- monoclinic SrBaSH₂ [C2/m, no. 12]: TPSS (remark: doubtful: it includes the strain energy of another functional's geometry) ΔH_mix relative to Ba₂SH₂ (P3̄m1) and Sr₂SH₂ (P3̄m1) 11.57 meV/atom